First-principles data

At the r²SCAN+rVV10 level, AgCd2GaSe4 (Cm, #8) shows a ⟨V_Bader⟩(Ag) of 23.7 Å³, a ⟨V_Bader⟩(Cd) of 21.7 Å³, a ⟨V_Bader⟩(Ga) of 15.5 Å³ and a ⟨V_Bader⟩(Se) of 32.2 Å³.
According to r²SCAN+rVV10, CeBr3F (Pmma, #51) has an energy above the convex hull of 28 meV per atom, an E_coh per atom of 4.26 eV/atom and a crystal density of 4.96 g/cm^3.
At the DFT (r2SCAN) level, AgIrS2 (P2/c) shows an electron effective mass at 19° from the c axis of 0.28 m_e, a CB effective mass me* at 19° from the a* direction of 0.35 m_e and an electron effective mass along b of 0.46 m_e.
According to DFT (r2SCAN), PdAg2Au (P4/mmm) has an electronic DOS at the Fermi energy of 0.28 per eV per atom.
According to r²SCAN shifted to the HSE06 gap, Na2CeYS4 (P2/m, #10) has a long-wavelength refractive index of 2.06, a high-frequency dielectric constant of 4.24, a n at 589 nm of 2.12, a static electronic birefringence of 0.103, a Δn at 589 nm of 0.121 and an Abbe value of 22.
At the DFT (r2SCAN) level, TiPd6Cu2 (C2/m) shows a formation energy per atom of -0.33 eV/atom.
According to r²SCAN+U, K4GdNp3O12 (C2/m) has a Vzz at the Gd nucleus of 2.29 ×10²¹ V/m², a ηQ(Gd) of 0.46, a magnitude of e²qQ/h at the Gd site of 70.4 MHz and a max. NQR freq. (Gd) of 36.4 MHz.
According to r²SCAN+rVV10, Li2Nb4O11 (C2/m) has a Nb 4d electron count per atom (filled states) of 2.6, an occupied Nb 4d band center relative to the valence band maximum of -3.27 eV, an O 2p electron count per atom (filled states) of 4.8 and an occupied O 2p band center relative to the valence band maximum of -2.09 eV.
At the DFT (r2SCAN) level, orthorhombic dicalcium stannide shows an electron effective mass of 0.29 m_e.
According to DFT (r2SCAN), La2Zn5In3 (Ibam) has a L* of 79, a CIE a* of 3, a b* (CIELAB color) of 0.00 and a chroma (C*ab) of 3.
According to DFT (r2SCAN), BiTeO4 (C2) has a Te 5p electron count per atom (filled states) of 1.6, an occupied Te 5p band center relative to the valence band maximum of -4.80 eV, an O 2p electron count per atom (filled states) of 5.0 and an occupied O 2p band center relative to the valence band maximum of -2.60 eV.
At the DFT (r2SCAN) level, NaIn (Fd-3m) shows an interband contribution to ε2 at 0.5 eV of 28, an interband contribution to ε2 at 0.75 eV of 26, an interband contribution to ε2 at 1 eV of 27, an interband contribution to ε2 at 1.25 eV of 25, an interband contribution to ε2 at 1.5 eV of 28 and an interband contribution to ε2 at 2 eV of 61.
According to DFT (r2SCAN), SrB2Se4 (P2_1/c, #14) has an energy offset between the first and second valence bands of 0.00 eV.
At the DFT (r2SCAN) level, Li5ReN4 (Pmmn, #59) shows a b-axis hole effective mass of 1.5 m_e, a hole effective mass along a of 1.9 m_e and a c-axis hole effective mass of 5.6 m_e.
At the r²SCAN+rVV10 level, Y5As4Te (Immm, #71) shows a G of 55.1 GPa, a tensile modulus of 135 GPa, a Poisson's ratio (μ) of 0.22, a crystal density of 5.72 g/cm^3, a bulk modulus (K) of 80.6 GPa and a universal elastic anisotropy index of 0.67.
According to r²SCAN+U, Li4MnV3O8 (C2/m, #12) has a hole mass 26° off the bc-plane normal of 1.8 m_e, a b-axis hole effective mass of 5.8 m_e and a hole effective mass at 11° from [10−1] of 18 m_e.
According to r²SCAN+rVV10, ZrTeSe (P3m1, #156) has a reflection dip wavelength λ_dip of 450 nm and a dip reflectance of 22 %.
According to r²SCAN+rVV10, MnPdTe6 (R-3, #148) has a Te 5p electron count per atom (filled states) of 4.1 and a barycentre of the filled part of the Te 5p band referenced to the Fermi energy of -3.20 eV.
At the DFT (r2SCAN) level, Ba3Au9Sn2 (Immm, #71) shows a Sn 5p electron count per atom (filled states) of 2.9 and a barycentre of the filled part of the Sn 5p band referenced to the Fermi energy of -3.35 eV.
According to DFT (r2SCAN), TiNiPdIn (F-43m) has a Ni–In nearest-neighbor distance of 2.71 Å, a Pd–In nearest-neighbor distance of 2.71 Å and a Ti–Ni nearest-neighbor distance of 2.71 Å.
According to DFT (r2SCAN), Ce2Ni3Os (R-3m, #166) has a Vzz at the Ni nucleus of -2.99 ×10²¹ V/m², a ηQ(Ni) of 0.88, a magnitude of e²qQ/h at the Ni site of 11.7 MHz and a max. NQR freq. (Ni) of 6.57 MHz.
According to DFT (r2SCAN), Ni12AlSb3 (P4/mmm) has a mean atomic volume of 12.2 Å³ per atom.
At the DFT (r2SCAN) level, Zr2Cr4Si3C3 (C2/c, #15) shows a Cr–C nearest-neighbor distance of 1.98 Å, a Zr–C nearest-neighbor distance of 2.27 Å and a Cr–Si nearest-neighbor distance of 2.55 Å.
At the r²SCAN+rVV10 level, C8H6Br2I3S6 (Cmcm) shows a mean atoms-in-molecules (AIM) charge on C of -0.24 e, a mean atoms-in-molecules (AIM) charge on H of 0.08 e, a mean atoms-in-molecules (AIM) charge on S of 0.34 e, a mean atoms-in-molecules (AIM) charge on I of -0.22 e and a mean atoms-in-molecules (AIM) charge on Br of 0.05 e.
At the DFT (r2SCAN) level, BaMn2FeH8 (P-3, #147) shows an energy above the convex hull of 0.0 meV per atom, an E_coh per atom of 2.95 eV/atom and a crystal density of 4.28 g/cm^3.
At the DFT (r2SCAN) level, TiV5Fe6 (Cmmm, #65) shows a mean atomic volume of 12.8 Å³ per atom.
According to r²SCAN+rVV10, C10H18N2NiO8 (P2_1/c, #14) has a C 2p electron count per atom (filled states) of 2.6, an occupied C 2p band center relative to the valence band maximum of -6.39 eV, an O 2p electron count per atom (filled states) of 4.8 and an occupied O 2p band center relative to the valence band maximum of -4.88 eV.
According to r²SCAN+rVV10 shifted to the HSE06 gap, C2H7CeO8S (P-1, #2) has a direct absorption onset at α = 1 μm⁻¹ of 7.30 eV, a computed absorption edge offset above Eg of 2.81 eV, a direct absorption onset at α = 10 μm⁻¹ of 8.59 eV, an α_direct at λ = 589 nm of 0.00 per μm and a limiting efficiency of a 0.5-micrometre-thick solar cell based on the direct absorption spectrum of 0.0 %.
According to DFT (r2SCAN), Sc4PdCu2Zn (R-3m) has a mean atomic volume of 17.6 Å³ per atom.
According to DFT (r2SCAN), Mn3Si5 (P-4n2) has a free-carrier plasma frequency of 0.86 eV, a √⟨v_F²⟩ of 0.92 ×10⁵ m/s, a ρ0λ product of 65.6 ×10⁻¹⁶ Ω m², a lowest free-carrier plasma energy of 0.40 eV, a maximum plasma frequency of 1.01 eV and a resistivity–mean free path product along the best axis of 48.1 ×10⁻¹⁶ Ω m².
At the r²SCAN+rVV10 level, GdAgSe2 (I4_1md, #109) shows an Ag 4d electron count per atom (filled states) of 9.9, an occupied Ag 4d band center relative to the valence band maximum of -3.83 eV, a Gd 5d electron count per atom (filled states) of 1.8, a Gd 4f electron count per atom (filled states) of 7.1, an occupied Gd 4f band center relative to the valence band maximum of -5.63 eV and a Se 4p electron count per atom (filled states) of 4.7.
According to r²SCAN+rVV10, RhCl4F6 (P2_1/c, #14) has a Rh–F nearest-neighbor distance of 1.83 Å and a nearest-neighbour Cl–Cl distance of 1.96 Å.